r2SCAN+rVV10 predicts that C1 N4 Si2 (P6_3/m) has a crystal density of 2.63 g/cm3, an energy relative to competing phases of 318 meV per atom and a cohesive energy Ec of 5.80 eV atom⁻¹.
hybrid DFT (HSE06) predicts that Li2S (lithium sulfide) (P6_3/mmc) has a calculated band gap of 4.07 eV.
r2SCAN+U gives As1 F1 Ni2 O4 (Cc) (temperature: 300) a Γ_4ph/Γ_total of heat-carrying phonons at room temperature (r2SCAN+U, BTE) of 6.4 % and a phonon mean free path at 50% cumulative lattice thermal conductivity at room temperature (BTE, r2SCAN+U) of 55.0 nm.
Boltzmann equation in PET-MAD, on a structure that the potential relaxed and DFT didn't gives ordered Mg0.5Zn0.5O (P3m1) (temperature: 300, grain: 20) a coherence fraction κC/κL at room temperature (MLIP, BTE) of 0.25 %, a Γ_4ph/Γ_total of heat-carrying modes (300 K, BTE, ML potential) of 6.8 %, a Λ50 at room temperature (phonon BTE, MLIP) of 72.5 nm, a lattice thermal conductivity along the a axis at room temperature from the Boltzmann transport equation with a machine learning interatomic potential of 49.21 W/mK, a BTE-calculated LTC along the b axis at room temperature using a machine-learning force field (MLFF) of 49.21 W/mK and a c-axis phonon thermal conductivity κph at room temperature (Boltzmann transport equation, MLFF) of 37.83 W/mK.
hybrid DFT (HSE06) gives Al1 Li1 Sb2 Zn1 (P-4m2) a formation energy from the elements of -0.34 eV atom⁻¹.
DFT (r2SCAN) predicts that Y3Te2Se (P-3m1) has a net magnetic moment μ of 0.00 μB/atom.
r2SCAN+rVV10 gives Be5Te4S (Cc) a calculated Eg (direct) of 3.12 eV.
optB86b-vdW predicts that Zn2GaAl3 (Cmcm) has a crystal density of 4.80 g/cm3, an energy relative to competing phases of 40 meV per atom and a N(EF) of 0.34 per eV per atom.
r2SCAN+rVV10 gives matlockite-type neodymium oxychloride a bulk modulus B0 of 89 GPa.
hybrid DFT (HSE06) gives Nd2 O6 S1 (C2/c) (remark: 4f levels left out) a calculated band gap of 6.81 eV.
DFT (PBEsol) predicts that the (110) surface of CoAl2 (Fm-3m) (no spin) has a work function φ of 4.51 eV.
DFT (r2SCAN) predicts that C2 Mo1 Zr1 (P6_3/mmc) has a formation energy from the elements of -0.59 eV atom⁻¹.